Interstitial B in monoclinic HfO2 (P21/c) (net spin 0 μB at charge -1 and 1 μB at charge -2) was studied in HSE06 hybrid DFT (remark: one charge is never the lowest (negative U)), where its transition level above valence band (-1/-2) equals 5.10 eV and its transition level below conduction band (-1/-2) equals 0.62 eV.
Calcium replacing silicon in beta-silicon carbide was studied in HSE06 hybrid DFT, where its transition level above valence band (+1/0) equals 0.72 eV, its transition level below conduction band (+1/0) equals 1.51 eV, its transition level above valence band (0/-1) equals 1.24 eV, its transition level below conduction band (0/-1) equals 0.99 eV, its transition level above valence band (-1/-2) equals 1.74 eV and its transition level below conduction band (-1/-2) equals 0.49 eV.
B on Si's site next to interstitial H in beta-Si3N4 (P63/m) (net spin 0 μB at charge 0 and 1 μB at charge -1, in a metastable form at charge 0) was studied in r2SCAN meta-GGA (remark: one charge is never the lowest (negative U); this method missed its lab check), where its transition level above valence band (0/-1) equals 3.97 eV and its transition level below conduction band (0/-1) equals 1.01 eV.